{"formula": "CdInPS", "sg": "R3m, no. 160", "case": "hole-type charge carriers", "xc": "HSE06 with spin–orbit coupling", "thermoelectric power (TEP) at 600 K with doping of 1e+18 per cubic centimetre [uV/K]": 586, "thermoelectric power (TEP) at 600 K with doping of 1e+19 per cubic centimetre [uV/K]": 390, "thermoelectric power (TEP) at 600 K with doping of 1e+20 per cubic centimetre [uV/K]": 212, "thermoelectric power (TEP) at 600 K with doping of 1e+21 per cubic centimetre [uV/K]": 79}
{"formula": "bismuth indate", "sg": "R3c, no. 161", "case": "hole-type charge carriers", "xc": "HSE06 with spin–orbit coupling", "thermoelectric power (TEP) at 600 K with doping of 1e+18 per cubic centimetre [uV/K]": 826, "thermoelectric power (TEP) at 600 K with doping of 1e+19 per cubic centimetre [uV/K]": 627, "thermoelectric power (TEP) at 600 K with doping of 1e+20 per cubic centimetre [uV/K]": 429, "thermoelectric power (TEP) at 600 K with doping of 1e+21 per cubic centimetre [uV/K]": 231}
{"formula": "lanthanum disilicate", "sg": "P21/c, no. 14", "case": "hole-type charge carriers", "xc": "HSE06 with spin–orbit coupling", "thermoelectric power (TEP) at 600 K with doping of 1e+18 per cubic centimetre [uV/K]": 768, "thermoelectric power (TEP) at 600 K with doping of 1e+19 per cubic centimetre [uV/K]": 570, "thermoelectric power (TEP) at 600 K with doping of 1e+20 per cubic centimetre [uV/K]": 374, "thermoelectric power (TEP) at 600 K with doping of 1e+21 per cubic centimetre [uV/K]": 196}
{"formula": "SrMg2O3", "sg": "Immm, no. 71", "case": "electrons in the conduction band", "xc": "r2SCAN with spin–orbit coupling", "thermoelectric power (TEP) at 600 K with doping of 1e+18 per cubic centimetre [uV/K]": -479, "thermoelectric power (TEP) at 600 K with doping of 1e+19 per cubic centimetre [uV/K]": -285, "thermoelectric power (TEP) at 600 K with doping of 1e+20 per cubic centimetre [uV/K]": -122, "thermoelectric power (TEP) at 600 K with doping of 1e+21 per cubic centimetre [uV/K]": -51}
{"formula": "SrCuSbTe3", "sg": "P21/m, no. 11", "case": "electrons in the conduction band", "xc": "HSE06 with spin–orbit coupling", "thermoelectric power (TEP) at 600 K with doping of 1e+18 per cubic centimetre [uV/K]": -485, "thermoelectric power (TEP) at 600 K with doping of 1e+19 per cubic centimetre [uV/K]": -290, "thermoelectric power (TEP) at 600 K with doping of 1e+20 per cubic centimetre [uV/K]": -123, "thermoelectric power (TEP) at 600 K with doping of 1e+21 per cubic centimetre [uV/K]": -45}
{"formula": "actinium oxybromide", "sg": "P4/nmm, no. 129", "case": "electrons in the conduction band", "xc": "HSE06 with spin–orbit coupling", "thermoelectric power (TEP) at 600 K with doping of 1e+18 per cubic centimetre [uV/K]": -494, "thermoelectric power (TEP) at 600 K with doping of 1e+19 per cubic centimetre [uV/K]": -298, "thermoelectric power (TEP) at 600 K with doping of 1e+20 per cubic centimetre [uV/K]": -123}
{"formula": "Ba2Ag2HfSe5", "sg": "C2/m, no. 12", "case": "hole-type charge carriers", "xc": "r2SCAN with spin–orbit coupling", "remark": "The undoped crystal's own electrons and holes change the coefficient by 10 μV/K or more up to 10¹⁸ per cm³ at 600 K and up to 10¹⁹ at 900 K, and the second set's often at heavier doping and lower temperature too. Those values, of which some even have their sign reversed, hang on the gap, and on giving electrons and holes the same relaxation time. r2SCAN usually makes a gap too narrow. HSE06 gives these bands a gap of 0.85 eV", "thermoelectric power (TEP) at 600 K with doping of 1e+18 per cubic centimetre [uV/K]": 294, "thermoelectric power (TEP) at 600 K with doping of 1e+19 per cubic centimetre [uV/K]": 302, "thermoelectric power (TEP) at 600 K with doping of 1e+20 per cubic centimetre [uV/K]": 137, "thermoelectric power (TEP) at 600 K with doping of 1e+21 per cubic centimetre [uV/K]": 60}
{"formula": "MgHfPd2Bi2", "sg": "I-42d, no. 122", "case": "electrons in the conduction band", "xc": "HSE06 with spin–orbit coupling", "thermoelectric power (TEP) at 600 K with doping of 1e+18 per cubic centimetre [uV/K]": 32, "thermoelectric power (TEP) at 600 K with doping of 1e+19 per cubic centimetre [uV/K]": 11, "thermoelectric power (TEP) at 600 K with doping of 1e+20 per cubic centimetre [uV/K]": -113, "thermoelectric power (TEP) at 600 K with doping of 1e+21 per cubic centimetre [uV/K]": -92}
{"formula": "Tm2CdGe2", "sg": "P4/mbm, no. 127", "case": "electrons in the conduction band", "xc": "HSE06", "thermoelectric power (TEP) at 600 K with doping of 1e+18 per cubic centimetre [uV/K]": 2, "thermoelectric power (TEP) at 600 K with doping of 1e+19 per cubic centimetre [uV/K]": 2, "thermoelectric power (TEP) at 600 K with doping of 1e+20 per cubic centimetre [uV/K]": 2, "thermoelectric power (TEP) at 600 K with doping of 1e+21 per cubic centimetre [uV/K]": 4}
{"formula": "BaAg2SnSe2S2", "sg": "C2, no. 5", "case": "electrons in the conduction band", "xc": "r2SCAN with spin–orbit coupling", "remark": "The undoped crystal's own electrons and holes change the coefficient by 10 μV/K or more up to 10¹⁸ per cm³ at 900 K, and the second set's often at heavier doping and lower temperature too. Those values hang on the gap, and on giving electrons and holes the same relaxation time. r2SCAN usually makes a gap too narrow. HSE06 gives these bands a gap of 1.14 eV", "thermoelectric power (TEP) at 600 K with doping of 1e+18 per cubic centimetre [uV/K]": -432, "thermoelectric power (TEP) at 600 K with doping of 1e+19 per cubic centimetre [uV/K]": -242, "thermoelectric power (TEP) at 600 K with doping of 1e+20 per cubic centimetre [uV/K]": -92, "thermoelectric power (TEP) at 600 K with doping of 1e+21 per cubic centimetre [uV/K]": -60}
{"formula": "Ba3CrO6", "sg": "Cmc21", "case": "holes", "xc": "r2SCAN with spin–orbit coupling", "remark": "The undoped crystal's own electrons and holes change the coefficient by 10 μV/K or more up to 10¹⁸ per cm³ at 600 K and up to 10¹⁹ at 900 K, and the second set's often at heavier doping and lower temperature too. Those values hang on the gap, and on giving electrons and holes the same relaxation time. r2SCAN usually makes a gap too narrow. HSE06 gives these bands a gap of 1.86 eV", "thermoelectric power (TEP) at 600 K with doping of 1e+18 per cubic centimetre [uV/K]": 709, "thermoelectric power (TEP) at 600 K with doping of 1e+19 per cubic centimetre [uV/K]": 523, "thermoelectric power (TEP) at 600 K with doping of 1e+20 per cubic centimetre [uV/K]": 323, "thermoelectric power (TEP) at 600 K with doping of 1e+21 per cubic centimetre [uV/K]": 111}
{"formula": "Ba2Cu2O5", "sg": "Pna21", "case": "electrons", "xc": "HSE06 with spin–orbit coupling", "remark": "The electrons are so heavy that they may hop rather than move in bands, which the calculation assumes", "thermoelectric power (TEP) at 600 K with doping of 1e+18 per cubic centimetre [uV/K]": -772, "thermoelectric power (TEP) at 600 K with doping of 1e+19 per cubic centimetre [uV/K]": -573, "thermoelectric power (TEP) at 600 K with doping of 1e+20 per cubic centimetre [uV/K]": -375, "thermoelectric power (TEP) at 600 K with doping of 1e+21 per cubic centimetre [uV/K]": -178}
{"formula": "PuBr3-type dysprosium chloride", "case": "electrons in the conduction band", "xc": "r2SCAN with spin–orbit coupling", "thermoelectric power (TEP) at 600 K with doping of 1e+18 per cubic centimetre [uV/K]": -604, "thermoelectric power (TEP) at 600 K with doping of 1e+19 per cubic centimetre [uV/K]": -406, "thermoelectric power (TEP) at 600 K with doping of 1e+20 per cubic centimetre [uV/K]": -216, "thermoelectric power (TEP) at 600 K with doping of 1e+21 per cubic centimetre [uV/K]": -74}
{"formula": "YBiV2O8", "sg": "I-4m2, no. 119", "case": "electrons in the conduction band", "xc": "r2SCAN with spin–orbit coupling", "thermoelectric power (TEP) at 600 K with doping of 1e+18 per cubic centimetre [uV/K]": -759, "thermoelectric power (TEP) at 600 K with doping of 1e+19 per cubic centimetre [uV/K]": -561, "thermoelectric power (TEP) at 600 K with doping of 1e+20 per cubic centimetre [uV/K]": -363, "thermoelectric power (TEP) at 600 K with doping of 1e+21 per cubic centimetre [uV/K]": -167}
{"formula": "Y2ZnPtO6", "sg": "P21/c, no. 14", "case": "hole-type charge carriers", "xc": "HSE06 with spin–orbit coupling", "thermoelectric power (TEP) at 600 K with doping of 1e+18 per cubic centimetre [uV/K]": 712, "thermoelectric power (TEP) at 600 K with doping of 1e+19 per cubic centimetre [uV/K]": 513, "thermoelectric power (TEP) at 600 K with doping of 1e+20 per cubic centimetre [uV/K]": 318, "thermoelectric power (TEP) at 600 K with doping of 1e+21 per cubic centimetre [uV/K]": 135}
{"formula": "Ca4NiO6", "sg": "R-3c", "case": "electrons", "xc": "r2SCAN+U with spin–orbit coupling", "thermoelectric power (TEP) at 600 K with doping of 1e+18 per cubic centimetre [uV/K]": -793, "thermoelectric power (TEP) at 600 K with doping of 1e+19 per cubic centimetre [uV/K]": -595, "thermoelectric power (TEP) at 600 K with doping of 1e+20 per cubic centimetre [uV/K]": -398, "thermoelectric power (TEP) at 600 K with doping of 1e+21 per cubic centimetre [uV/K]": -206}
{"formula": "barium titanate", "sg": "C2221, no. 20", "case": "electrons in the conduction band", "xc": "r2SCAN with spin–orbit coupling", "thermoelectric power (TEP) at 600 K with doping of 1e+18 per cubic centimetre [uV/K]": -578, "thermoelectric power (TEP) at 600 K with doping of 1e+19 per cubic centimetre [uV/K]": -381, "thermoelectric power (TEP) at 600 K with doping of 1e+20 per cubic centimetre [uV/K]": -198, "thermoelectric power (TEP) at 600 K with doping of 1e+21 per cubic centimetre [uV/K]": -109}
{"formula": "Rb3SiF7", "sg": "P4/mbm", "case": "holes", "xc": "HSE06 with spin–orbit coupling", "remark": "The holes are so heavy that they may hop rather than move in bands, which the calculation assumes", "thermoelectric power (TEP) at 600 K with doping of 1e+18 per cubic centimetre [uV/K]": 872, "thermoelectric power (TEP) at 600 K with doping of 1e+19 per cubic centimetre [uV/K]": 673, "thermoelectric power (TEP) at 600 K with doping of 1e+20 per cubic centimetre [uV/K]": 475, "thermoelectric power (TEP) at 600 K with doping of 1e+21 per cubic centimetre [uV/K]": 275}
{"formula": "SrZnSi", "sg": "P63/mmc, no. 194", "case": "electrons in the conduction band", "xc": "HSE06 with spin–orbit coupling", "thermoelectric power (TEP) at 600 K with doping of 1e+18 per cubic centimetre [uV/K]": -5, "thermoelectric power (TEP) at 600 K with doping of 1e+19 per cubic centimetre [uV/K]": -6, "thermoelectric power (TEP) at 600 K with doping of 1e+20 per cubic centimetre [uV/K]": -16, "thermoelectric power (TEP) at 600 K with doping of 1e+21 per cubic centimetre [uV/K]": -51}
{"formula": "KTbS2", "sg": "R-3m, no. 166", "case": "electrons in the conduction band", "xc": "HSE06", "thermoelectric power (TEP) at 600 K with doping of 1e+18 per cubic centimetre [uV/K]": -622, "thermoelectric power (TEP) at 600 K with doping of 1e+19 per cubic centimetre [uV/K]": -425, "thermoelectric power (TEP) at 600 K with doping of 1e+20 per cubic centimetre [uV/K]": -233, "thermoelectric power (TEP) at 600 K with doping of 1e+21 per cubic centimetre [uV/K]": -82}
{"formula": "Cu4In3AlSe8", "sg": "P1, no. 1", "case": "electrons in the conduction band", "xc": "HSE06 with spin–orbit coupling", "thermoelectric power (TEP) at 600 K with doping of 1e+18 per cubic centimetre [uV/K]": -306, "thermoelectric power (TEP) at 600 K with doping of 1e+19 per cubic centimetre [uV/K]": -134, "thermoelectric power (TEP) at 600 K with doping of 1e+20 per cubic centimetre [uV/K]": -44}
{"formula": "CuGaGeS4", "sg": "I-4, no. 82", "case": "hole-type charge carriers", "xc": "HSE06 with spin–orbit coupling", "thermoelectric power (TEP) at 600 K with doping of 1e+18 per cubic centimetre [uV/K]": 750, "thermoelectric power (TEP) at 600 K with doping of 1e+19 per cubic centimetre [uV/K]": 551, "thermoelectric power (TEP) at 600 K with doping of 1e+20 per cubic centimetre [uV/K]": 355, "thermoelectric power (TEP) at 600 K with doping of 1e+21 per cubic centimetre [uV/K]": 170}
{"formula": "Al2Te5", "sg": "I4/m, no. 87", "case": "electrons in the conduction band", "xc": "r2SCAN with spin–orbit coupling", "thermoelectric power (TEP) at 600 K with doping of 1e+18 per cubic centimetre [uV/K]": -588, "thermoelectric power (TEP) at 600 K with doping of 1e+19 per cubic centimetre [uV/K]": -395, "thermoelectric power (TEP) at 600 K with doping of 1e+20 per cubic centimetre [uV/K]": -228, "thermoelectric power (TEP) at 600 K with doping of 1e+21 per cubic centimetre [uV/K]": -110}
{"formula": "InGeS3", "sg": "C2/m, no. 12", "case": "electrons in the conduction band", "xc": "r2SCAN with spin–orbit coupling", "remark": "The undoped crystal's own electrons and holes change the coefficient by 10 μV/K or more up to 10¹⁸ per cm³ at 900 K, and the second set's often at heavier doping and lower temperature too. Those values hang on the gap, and on giving electrons and holes the same relaxation time. r2SCAN usually makes a gap too narrow. HSE06 gives these bands a gap of 1.41 eV", "thermoelectric power (TEP) at 600 K with doping of 1e+18 per cubic centimetre [uV/K]": -557, "thermoelectric power (TEP) at 600 K with doping of 1e+19 per cubic centimetre [uV/K]": -361, "thermoelectric power (TEP) at 600 K with doping of 1e+20 per cubic centimetre [uV/K]": -180, "thermoelectric power (TEP) at 600 K with doping of 1e+21 per cubic centimetre [uV/K]": -45}